According to PBEsol, diffusion of the Ti self-interstitial along the (101) twin boundary in C54 TiSi2 (with a the shortest axis and c the longest) (remark: not checked against measurements; a path might leave an antisite behind; may depend on the cell's width) has a migration barrier in the easiest direction minus the bulk's, plus the segregation energy of 0.15 eV.